Computed values

Compound  Space group  Functional  Result
orthorhombic samarium palladium silicide SmPdSi  Pnma  r2SCAN  interband ε2 (3 eV) 9.0; interband ε2 (5 eV) 9.7
orthorhombic calcium rhodium phosphide Ca3Rh4P4  Immm  r2SCAN  interband ε2 (0.5 eV) 76; interband ε2 (0.75 eV) 44; interband ε2 (1 eV) 23; interband ε2 (1.25 eV) 23; interband ε2 (1.5 eV) 18; interband ε2 (2 eV) 15